First-principles data

compound & case & theory & remark & area-normalised count of contacts from film oxygen to electrode titanium [per nm²] & shortest contact distance between film O and electrode Ti atoms [Å] & average O(film)–Ti(electrode) contact distance [Å] & area-normalised count of contacts from film zirconium to electrode titanium [per nm²] & shortest contact distance between film Zr and electrode Ti atoms [Å] & average Zr(film)–Ti(electrode) contact distance [Å] \\
\hline
short-circuited TiN(111)/Pca2_1-Hf0.5Zr0.5O2(001)/TiN(111) heterostructure with each electrode terminated by its Ti plane & 8 cation planes thick, ordered alloy, rock-salt TiN strained to fit the film, abrupt single-domain model, polarization counted from cubic fluorite, with 1/2 O added for each outermost cation at its top interface, polarized toward the top interface, at the interface that the polarization points away from & r²SCAN+rVV10 & not checked against measurements & 22.7 & 2.07 & 2.16 & 13.9 & 2.90 & 3.47 \\